Calculated properties

Dy3AgGeS7 [P63], Ge on Dy's site | r²SCAN with HSE06 band edges (remark: further charges may be stable; 4f levels left out) | (0/−) defect level above the top of the valence band: 0.69 eV | (0/−) defect level below the bottom of the conduction band: 2.23 eV
monoclinic YCuSe2 [P2/m], N incorporated on the Se sublattice (N_{Se}), crystallographic site 2n, (x, y, z) = (0.26, 0.5, 0.17) | HSE06 | (0/−) defect level above the top of the valence band: 0.03 eV | (0/−) defect level below the bottom of the conduction band: 1.58 eV
orthorhombic MgB2C2 [Cmce], B monovacancy (V_{B}), frac. coords [0, 0.09, 0.22], Wyckoff symbol 8f | r²SCAN with HSE06 band edges (remark: further charges may be stable) | (3+/2+) defect level above the top of the valence band: 0.73 eV | (3+/2+) defect level below the bottom of the conduction band: 1.16 eV | (2+/0) defect level above the top of the valence band: 0.92 eV | (2+/0) defect level below the bottom of the conduction band: 0.97 eV | (0/−) defect level above the top of the valence band: 0.94 eV | (0/−) defect level below the bottom of the conduction band: 0.95 eV
orthorhombic magnesium chromate [Cmcm], Mg monovacancy (V_{Mg}) | r²SCAN with HSE06 band edges | (2+/+) defect level above the top of the valence band: 0.36 eV | (2+/+) defect level below the bottom of the conduction band: 3.43 eV | (−/2−) defect level above the top of the valence band: 1.57 eV | (−/2−) defect level below the bottom of the conduction band: 2.21 eV
wurtzite indium nitride, In monovacancy (V_{In}) | r²SCAN with HSE06 band edges | (2+/+) defect level above the top of the valence band: 0.58 eV | (2+/+) defect level below the bottom of the conduction band: 0.09 eV | (+/0) defect level above the top of the valence band: 0.67 eV | (+/0) defect level below the bottom of the conduction band: 0.00 eV
beta-silicon nitride, Ti incorporated on the Si sublattice adjacent to C incorporated on the Si sublattice (Ti_{Si}–C_{Si}) | PBE0 (remark: some electrons of C_Si–Ti_Si(-4) may be the host's own; C_Si–Ti_Si(-4) may not be converged) | (3−/4−) defect level above the top of the valence band: 5.92 eV
Rb4ThMo4O16 [C2/c], Rb vacancy, site 8f at 0.23 0.25 0.65 | r²SCAN with HSE06 band edges | (0/−) defect level above the top of the valence band: 1.41 eV | (0/−) defect level below the bottom of the conduction band: 3.74 eV
trigonal SnB2O3F2 [P31m], F antisite on the O site (F_{O}) | DD-RSH-CAM (remark: further charges may be stable) | (+/−) defect level above the top of the valence band: 5.39 eV | (+/−) defect level below the bottom of the conduction band: 1.78 eV